Crystal  Space group  Functional  Remark  Formation energy referenced to the C2/m phases of ZrWSn$_{2}$S$_{8}$ and ZrWSn$_{2}$Se$_{8}$ [meV/atom]
ZrWSn$_{2}$Se$_{4}$S$_{4}$  P$\bar{1}$  PET-MAD-S 1.6 (machine-learned potential)  doubtful: the cell and its end members may not have kept one structure  -3.407